Simulation summary

Calculations on the reaction N-SiH2Cl* + N2H4 → N-SiH2(NHNH2)* + HCl (co-reactant's ligand exchange; following N-H* + SiH2Cl2 → N-SiH2Cl* + HCl; the grafted Si is bonded to one NH of the surface) on β-Si$_3$N$_4$(0001) bearing 6.0 NH$_2$ groups and 6.0 NH groups per nm² (surface supercell of 1.50 nm²) with ωB97M-V//r2SCAN+rVV10 with a CCSD(T) cluster correction (remark: r2SCAN+rVV10 missed its lab check on barriers; other bonds change too) yield a backward barrier from the adsorbed products of 0.59 eV and an energetic span of the reaction path, desorption included (largest rise from any state to a later one) of 0.88 eV.
With DFT (PBEsol), we obtain for Ta [Im$\bar{3}$m] (tensile axis [100], superimposed isotropic tension held at 2 GPa, remaining stresses relaxed, with the hydrostatically expanded crystal as the stress and strain reference) a true axial stress σ$_t$ under 15% tensile strain of 14.3 GPa, a true axial stress σ$_t$ under 16.7% tensile strain of 14.6 GPa, a true axial stress σ$_t$ under 17.5% tensile strain of 14.6 GPa, a true axial stress σ$_t$ under 18.8% tensile strain of 14.1 GPa and a true axial stress σ$_t$ under 20% tensile strain of 13.2 GPa.
Calculations on ion-pair production in the gas phase (e + BH$_2$(NCO) → BH$_2$⁺ + NCO⁻ + e) with B2GP-PLYP-D3(BJ)//ωB97X-D3(BJ) (remark: not checked against measurements) yield a thermochemical threshold E$_{th}$(0 K) of 10.56 eV.
With DD-PBE0 on r2SCAN geometries, we obtain for an isolated In atom dissolved in a-SiOC (9% C, no H) (charge state q = +1, electron chemical potential at midgap, average over the cells' most stable sites) (remark: not checked against measurements; the glass is a bond-switching model) a solution energy relative to a free In atom of -2.01 eV.